| Crystal | Case | Theory | Remark | Zr 3d5/2 core-level binding energy (CLBE, from the surface's pre-adsorption vacuum level, aligned to one measured peak) [eV] |
|---|---|---|---|---|
| OH-terminated m-ZrO2(-111) (4.5 bridging OH nm⁻²) | surface Zr atom (bonded to 6 O, and to N of the adsorbate; 1.1 Å below the adsorbate-free surface's top heavy atom) beside intact adsorbed Zr(NMe2)4, at a coverage of 0.75/nm² | PBEsol ΔSCF on r2SCAN+rVV10 geometries | its lab check passed, but had no case like this; its calibration, in a metal, may not carry over; a bond of the surface opens; less sure for a transition metal in a compound | 186.00 |